Computed values

wurtzite CdTe (P63mc), (11-20) surface, 11.6 Å film
functional: PBE+D3(BJ)
remark: doubtful: it includes the strain energy of another functional's geometry
γ$_{surf}$: 0.3 J/m²

trigonal W$_{2}$Se$_{3}$Te (P3m1, #156), V$_\text{Se}^{0}$ (site 1 of 3), 24-site supercell
functional: PBE0@PBE
theoretical largest eigenvalue gap in the neighborhood of the Fermi level: 1.538 eV
theoretical electronic gap between occupied and empty levels: 1.538 eV

tetragonal sodium niobium oxide (P4/mbm, #127)
functional: PBE
incompressibility: 130 GPa
experiment: NaNbO3 (Pbcm): bulk modulus 157.5 GPa (298 K)

SrInCdSb2 (P3m1), Sn substituting for Sb (next to 1 Cd and 3 In), 8.33% Sn
functional: PBEsol+D3(BJ)
DOS within ~0.4 eV of E$_{F}$: 0.277 states/eV per atom

Na8SeS3 (Pm-3m)
functional: r2SCAN
electron effective mass: 0.30 m_0

γ-MoC (P-6m2)
functional: PBE
DOS within ~0.4 eV of E$_{F}$: 0.231 states/eV per atom
orientationally averaged unscreened plasma frequency: 4.154 eV
ω$_{p}$ (basal plane): 4.322 eV
Drude ħω_p (c-axis component): 3.794 eV
bulk resistivity × MFP, directional mean: 16.61 10⁻¹⁶ Ω m²
(ρλ)_ab: 15.53 10⁻¹⁶ Ω m²

rhombohedral GaAlPSb (R3m, #160), V$_\text{P}^{0}$, 28-site supercell
functional: PBE
average nearest-neighbor outward relaxation at the defect site: -0.529 Å
maximum host-atom displacement: 2.060 Å

fcc lanthanum (Fm$\bar{3}$m, #225), (001) surface plane, 20.6 Å thick layer
functional: PBEsol
electron work function: 2.9 eV
experiment: La (P63/mmc): work function 3.3 eV (thermal work function)

trigonal MgZn$_{2}$Te$_{3}$ (P3m1, #156), Se$_\text{Te}$ (next to 4 Zn), substitution level 1/12
functional: PBEsol
energy of substitution: -0.3 eV

monoclinic YScN$_{2}$ (C2/m, #12), (010) surface plane, 8.3 Å thick layer
functional: PBEsol
theoretical lowest direct bandgap: 0.272 eV

TaVRu2 (P4/mmm), (110) surface, 6.2 Å film
functional: PBEsol
electron work function: 4.8 eV

spinel disodium tungstate, Mo$_\text{W}$, substitution level 1/4
functional: PBE
cell parameter a: 9.241 Å
average distance from the dopant site to its 4 nearest neighbors: 1.787 Å
per-atom volume change ΔV/V$_{0}$: -0.260 %